Simulation summary

carbon on the oxygen site with added hydrogen near the interface of a-HfO2 on a-InGaZnO4 (z = 6.1 Å into amorphous InGaZnO4, with z = 0 at interface 1) was studied in r2SCAN (remark: one site in one model; shallow levels aren't counted; the passivant doesn't stay bonded at the defect; includes a wider rearrangement of the stack; its depth differs with its charge), where its stable charge state across the a-InGaZnO4 band gap equals 7 e.